DFT results

Task: estimate the r²SCAN+U result for orthorhombic Ca₃Cu₂O₅ [Immm].
Answer: MFP above which phonons contribute half of κ_L at room temperature from the Boltzmann transport equation with r²SCAN+U 10.5 nm and 4-phonon to total scattering rate ratio τ_4ph⁻¹/τ_tot⁻¹ for heat-carrying modes (phonon BTE, r2SCAN+U, 300 K) 11.4 %